## KBa₃NbO₆ (space group R3̄c, no. 167)
DFT (r2SCAN) results
highest phonon frequency: 655 cm-1
mean phonon frequency: 254 cm-1
Debye temperature of the mean phonon frequency: 488 K
widest phonon gap: 74 cm-1
zero point energy: 47.3 meV/atom
isochoric specific heat at 298 K: 0.368 J/(g K)

## Ba(AsF6)F (space group P-1)
DFT (r2SCAN) results
highest phonon frequency: 742 cm-1
highest longitudinal phonon frequency at gamma: 742 cm-1
mean phonon frequency: 308 cm-1
Debye temperature of the mean phonon frequency: 591 K
widest phonon gap: 134 cm-1
zero point energy: 57.3 meV/atom

## Mn₃SiS₂F₆ (space group C2, no. 5)
r2SCAN+U results
highest phonon frequency: 792 cm-1
highest longitudinal phonon frequency at gamma: 792 cm-1
mean phonon frequency: 301 cm-1
Debye temperature of the mean phonon frequency: 577 K
widest phonon gap: 157 cm-1
zero point energy: 55.9 meV/atom

## La2OS2 (space group Cmc21)
DFT (r2SCAN) results
highest phonon frequency: 460 cm-1
highest longitudinal phonon frequency at gamma: 450 cm-1
mean phonon frequency: 197 cm-1
Debye temperature of the mean phonon frequency: 378 K
widest phonon gap: 0 cm-1
zero point energy: 36.6 meV/atom

## HfNb₃(PO₄)₆ (space group R3, no. 146)
DFT (r2SCAN) results
remark: has imaginary modes; may be too low, without LO-TO splitting
highest phonon frequency: 1258 cm-1

## K(HF)(H₂PO₄) (space group P2₁/c, no. 14)
DFT (r2SCAN) results
highest phonon frequency: 3079 cm-1
highest longitudinal phonon frequency at gamma: 3079 cm-1
mean phonon frequency: 757 cm-1
Debye temperature of the mean phonon frequency: 1453 K
widest phonon gap: 928 cm-1
zero point energy: 140.9 meV/atom

## YBi₂IrO₈ (space group Cmmm, no. 65)
DFT (r2SCAN) results
remark: has imaginary modes; may be too low, without LO-TO splitting
highest phonon frequency: 639 cm-1

## CsLa₂CuTeS₃ (space group Cmcm, no. 63)
r2SCAN+rVV10 results
highest phonon frequency: 336 cm-1
highest longitudinal phonon frequency at gamma: 336 cm-1
mean phonon frequency: 141 cm-1
Debye temperature of the mean phonon frequency: 270 K
widest phonon gap: 9 cm-1
zero point energy: 26.2 meV/atom